MgMnO3 (R-3) by r2SCAN+U and HSE06 → ε<sub>∞</sub> 4.97, lattice contribution to the permittivity ε<sub>latt</sub> 6.88, refr. index 2.23, Δn 0.328, optical reflectivity at photon energies below E<sub>g</sub> 0.145, electronic polarizability volume 6.57 Å³ per formula unit